HSE06-D3(BJ)//r²SCAN+rVV10 run on amorphous Si₂N₂O slab bearing NH₂ (1.7 nm⁻²), OH (3.4 nm⁻²) and NH (3.4 nm⁻²), reaction O-H* + MoF6 → O-MoF5* + HF, 1.18 nm² cell (remark: not checked against measurements; its edge-sharing tetrahedra may be unusually reactive; one patch of a glass that a learned potential made; the slab has a lower form) finished: reaction energy (from the separated reactants to the adsorbed products) = -1.30 eV, reaction energy (from the separated reactants to the separated products) = -0.79 eV, desorption energy of the gaseous product = 0.51 eV